Computed values

formula & system & theory & remark & result \\
\hline
Ge & Cr substitutional (CrGe), net spin 3 μB at charge -1 and 4 μB at charge -2 & DFT-HSE06 & this level is far from its measurements & ΔQ in the one-dimensional configuration coordinate diagram (-1/-2) 3.37 amu^½ Å; maximum displacement of any atom between the q = -1 and q = -2 geometries 0.18 angstrom \\
4H-CSi & vanadium dopant on a Si site, on the quasi-cubic site of Si, net spin 1 μB at charge 0 and 2 μB at charge -1 & DD-r2SCAN & - & ΔQ in the one-dimensional configuration coordinate diagram (0/-1) 0.61 amu^½ Å; maximum displacement of any atom between the q = 0 and q = -1 geometries 0.07 angstrom \\
monoclinic HfO$_2$ & F–vacancy defect pair (FO–VO), on the O site with 3 Hf neighbours at a mean 2.08 Å and the O site with 3 Hf neighbours at a mean 2.08 Å, net spin 0 μB at charge +3 and 1 μB at charge +2 & DFT-r2SCAN & the pair isn't bound at some charges & ΔQ in the one-dimensional configuration coordinate diagram (+3/+2) 3.66 amu^½ Å; maximum displacement of any atom between the q = +3 and q = +2 geometries 0.22 angstrom \\
monoclinic Ga$_2$O$_3$ & As dopant on an O site (AsO), on the O site with 3 Ga neighbours at a mean 1.87 Å, net spin 1 μB at charge +2 and 0 μB at charge +1, in a metastable form at charge +2 & DFT-r2SCAN & one charge is never the lowest (negative U) & ΔQ in the one-dimensional configuration coordinate diagram (+2/+1) 2.63 amu^½ Å; maximum displacement of any atom between the q = +2 and q = +1 geometries 0.15 angstrom \\
Si & Sb–Cl defect pair (Sb$_{Si}$–Cl$_{i}$), net spin 1 μB at charge +1 and 0 μB at charge 0, in a metastable form at charge +1 & DFT-HSE06 & it has rearranged away from the named sites; one charge is never the lowest (negative U); the pair isn't bound at some charges & ΔQ in the one-dimensional configuration coordinate diagram (+1/0) 3.18 amu^½ Å; maximum displacement of any atom between the q = +1 and q = 0 geometries 0.32 angstrom \\
interstitial hydrogen near the interface between SiO$_2$ and Si(111) & 9.0 Å into the Si from interface 2, bonded to 2 Si at charge +1, bonded to 1 Si at charge -1 & DFT-HSE06 & one site in one model; this method missed its lab check; includes rebonding & ΔQ = (Σ m$_i$ ΔR_i²)^½ between charge states +1 and -1 4.7 amu^½ Å \\
monoclinic O$_2$Zr & Si dopant on a Zr site (SiZr), net spin 0 μB at charge 0 and 1 μB at charge -1, in a metastable form at charge -1 & DFT-HSE06 & - & ΔQ in the one-dimensional configuration coordinate diagram (0/-1) 1.82 amu^½ Å; maximum displacement of any atom between the q = 0 and q = -1 geometries 0.22 angstrom \\
AlN & Ni dopant on an Al site (NiAl), net spin 3 μB at charge 0 and 2 μB at charge -1 & HISS & - & ΔQ in the one-dimensional configuration coordinate diagram (0/-1) 0.87 amu^½ Å; maximum displacement of any atom between the q = 0 and q = -1 geometries 0.12 angstrom \\